Simulation summary

crystal	symmetry	system	method	remark	defect formation energy [eV]
UCo2Si2	Fmmm	neutral cobalt vacancy (V_Co), 30-atom cell, from the pure elements	DFT-PBEsol	-	1.36
Rb3MnH5	I4/mcm	neutral manganese vacancy (V_Mn), 36-atom cell, from the pure elements	MACE-MPA-0+D3(BJ) (machine-learned potential)	not the ground state; doubtful: the cell, or its vacuum, may be too small for this result	0.05